Simulation summary

r2SCAN meta-GGA run on Ga7MgBa2 (P-4m2) finished: near-Fermi-level density of states (DOS, window half-width ≈ 0.4 eV) = 0.273 states/eV per atom
HSE12s run on Rh6VTa (P4/mmm), Ti_{Ta} defect, 1-in-4 replacement finished: near-Fermi-level density of states (DOS, window half-width ≈ 0.4 eV) = 0.395 states/eV per atom
GGA-PBEsol run on Zn6CuMn (P4/mmm), Mn_{Cu}× defect, 32-atom supercell finished: near-Fermi-level density of states (DOS, window half-width ≈ 0.4 eV) = 0.429 states/eV per atom, degree of spin polarisation around E_F = -26.99 %, net spin magnetisation per cell = 13.74 μB, highest spin magnetic moment among all atomic sites = 3.090 μB
vdW-DF3-opt2 run on Al3Co2Ti (P4/mmm), Pb_{Al} defect (8-fold site), 1-in-12 replacement finished: near-Fermi-level density of states (DOS, window half-width ≈ 0.4 eV) = 0.679 states/eV per atom
r2SCAN meta-GGA run on AgIrCa2C (P4/mmm) finished: near-Fermi-level density of states (DOS, window half-width ≈ 0.4 eV) = 0.338 states/eV per atom
r²SCAN+SOC run on SnCuZr (P-6m2) finished: near-Fermi-level density of states (DOS, window half-width ≈ 0.4 eV) = 0.419 states/eV per atom
r²SCAN+SOC run on Pt2SnSTe5 (Cm) finished: near-Fermi-level density of states (DOS, window half-width ≈ 0.4 eV) = 0.273 states/eV per atom
DFT-LDA run on Ge5Si3C6 (Cm) finished: near-Fermi-level density of states (DOS, window half-width ≈ 0.4 eV) = 0.096 states/eV per atom
r²SCAN-L run on WTaSe2Te2 (P3m1), v_{Te}× defect (site 3 of 4), 36-atom supercell finished: near-Fermi-level density of states (DOS, window half-width ≈ 0.4 eV) = 0.417 states/eV per atom
HSE06 hybrid DFT run on Y2Rh5P2 (P4/mmm), neutral Y vacancy (16-fold site), 36-atom cell finished: near-Fermi-level density of states (DOS, window half-width ≈ 0.4 eV) = 0.408 states/eV per atom
GGA-PBEsol run on Y3Ru2In (P4/mmm), Pb substituting for In, 1 in 4 finished: near-Fermi-level density of states (DOS, window half-width ≈ 0.4 eV) = 0.530 states/eV per atom
HSE06 hybrid DFT run on Ir3Rh5Sn4 (Pm) finished: near-Fermi-level density of states (DOS, window half-width ≈ 0.4 eV) = 0.431 states/eV per atom, enthalpy of mixing ΔH_mix from the Pnma end members Rh2Sn and Ir2Sn = 1.077 meV per atom
HSE06 hybrid DFT run on B19 PdTi (Pmma), Hf_{Ti} defect, 1-in-16 replacement (remark: doubtful: the cells may differ in a second way, such as a distortion that only some of them made, so their differences needn't come from the stated change) finished: near-Fermi-level density of states (DOS, window half-width ≈ 0.4 eV) = 0.656 states/eV per atom
r2SCAN meta-GGA run on NiCoLa (P-6m2) finished: near-Fermi-level density of states (DOS, window half-width ≈ 0.4 eV) = 1.250 states/eV per atom
r2SCAN meta-GGA run on iron digermanide (FeGe2) (I4/mcm), Zn_{Fe} defect, 1-in-8 replacement finished: near-Fermi-level density of states (DOS, window half-width ≈ 0.4 eV) = 0.376 states/eV per atom, degree of spin polarisation around E_F = -0.64 %, net spin magnetisation per cell = 10.59 μB, highest spin magnetic moment among all atomic sites = 2.226 μB
GGA-PBEsol run on ZrTiPd2 (P4/mmm) finished: near-Fermi-level density of states (DOS, window half-width ≈ 0.4 eV) = 1.063 states/eV per atom
DFT-LDA run on WC-type zirconium monotelluride, In_{Zr} defect, 1-in-18 replacement finished: near-Fermi-level density of states (DOS, window half-width ≈ 0.4 eV) = 0.404 states/eV per atom
MS-PBEl run on Sc2AgSi2 (P4/mbm) finished: near-Fermi-level density of states (DOS, window half-width ≈ 0.4 eV) = 0.451 states/eV per atom
HSE06 hybrid DFT run on Cu5In (Cmmm) finished: near-Fermi-level density of states (DOS, window half-width ≈ 0.4 eV) = 0.245 states/eV per atom
vdW-DF2 run on Ir8Cr (I4/mmm), Au_{Ir} defect (next to 1 Cr and 11 Ir), 1-in-24 replacement finished: near-Fermi-level density of states (DOS, window half-width ≈ 0.4 eV) = 0.875 states/eV per atom
optPBE-vdW run on Ti6ZnBi (Pm-3), neutral Bi-on-Zn antisite, 32-atom cell finished: near-Fermi-level density of states (DOS, window half-width ≈ 0.4 eV) = 1.458 states/eV per atom
AM05 run on BaCaMg (I4mm), neutral Ba vacancy, 27-atom cell finished: near-Fermi-level density of states (DOS, window half-width ≈ 0.4 eV) = 1.132 states/eV per atom
GGA-PBEsol run on CuPdPtFe (I-4m2), Al_{Pt} defect, 1-in-8 replacement finished: near-Fermi-level density of states (DOS, window half-width ≈ 0.4 eV) = 0.604 states/eV per atom, degree of spin polarisation around E_F = -47.57 %, net spin magnetisation per cell = 29.14 μB, highest spin magnetic moment among all atomic sites = 3.148 μB
HSE06 hybrid DFT run on Ta3Mo2 (I4/mmm) finished: near-Fermi-level density of states (DOS, window half-width ≈ 0.4 eV) = 0.760 states/eV per atom
HSEsol run on Pd9PtNb2 (P4/mmm), v_{Pd}× defect (site 3 of 4), 24-atom supercell finished: near-Fermi-level density of states (DOS, window half-width ≈ 0.4 eV) = 0.344 states/eV per atom
HSE06 hybrid DFT run on V6IrGa (Pm-3), neutral Ga vacancy, 32-atom cell finished: near-Fermi-level density of states (DOS, window half-width ≈ 0.4 eV) = 0.681 states/eV per atom
r2SCAN meta-GGA run on Al3Sc5 (C2/m), Ge_{Al} defect (next to 12 Sc), 1-in-12 replacement finished: near-Fermi-level density of states (DOS, window half-width ≈ 0.4 eV) = 0.935 states/eV per atom
HSE06 hybrid DFT run on AlNi2TaGe2 (I4mm) finished: near-Fermi-level density of states (DOS, window half-width ≈ 0.4 eV) = 0.281 states/eV per atom
HSE06 hybrid DFT run on Ru3HfSc2 (P-3m1) finished: near-Fermi-level density of states (DOS, window half-width ≈ 0.4 eV) = 0.430 states/eV per atom
TM run on MoV4Ta5 (Cm) finished: near-Fermi-level density of states (DOS, window half-width ≈ 0.4 eV) = 1.381 states/eV per atom
GGA-PBEsol run on Ga4Co2Hf3 (P-6) finished: near-Fermi-level density of states (DOS, window half-width ≈ 0.4 eV) = 0.510 states/eV per atom, Hill shear modulus = 60.16 GPa, Hill-averaged Young's modulus = 159.5 GPa, C11 = 235.0 GPa, C12 = 81.09 GPa, C13 = 142.8 GPa
mBEEF run on In2AgAu6Sb (Cm) finished: near-Fermi-level density of states (DOS, window half-width ≈ 0.4 eV) = 0.278 states/eV per atom